Compound; Space group; Case; Theory; Volume [Å³ per atom]
Mo2S3Se; Imm2; -; PBE+D3(BJ); 17.9
trigonal AlBN2; P3m1; at p = 4 GPa; MACE-MPA-0 (machine-learned potential); 8.1
orthorhombic LuYAl2O6; Imm2; -; MACE-MPA-0+D3(BJ) (machine-learned potential); 10.0
orthorhombic Nd3Mn3Sb4; Fdd2; -; DFT-PBE; 24.8